Simulation summary

Task: estimate the B1WC result for SnCdNa2Se4 [I-4].
Answer: calculated bandgap 2.25 eV

Task: estimate the PBE0 result for YLu2TaO7 [Cmcm].
Answer: calculated bandgap 5.80 eV

Task: estimate the LDA result for NbZrSe4 [P2/m] (-3% uniaxial strain along [001]).
Answer: calculated bandgap 0.00 eV

Q: What does RS-DDH give for AlAsSiS [P3m1] (+0.5% biaxial strain in the (0001) plane)?
A: The calculated bandgap is 1.99 eV.

Q: What does HSE06 give for In3B5P6As2 [R3m]?
A: The calculated bandgap is 0.00 eV.

Q: What does HSE06 give for Zn4RhIrMg2 [Amm2]?
A: The calculated bandgap is 0.00 eV.

Q: What does GW (G₀W₀@PBE) give for nantokite (CuCl)?
A: The calculated bandgap is 1.28 eV.
Experiment gives it a band gap of 3.4 eV (0 K).

Q: What does r²SCAN+rVV10 give for alpha-GeSe [Pnma] (+3% biaxial strain in the (001) plane)?
A: The calculated bandgap is 0.92 eV.
When unstrained GeSe (orthorhombic, Pnma) is measured, the band gap is 1.16 eV.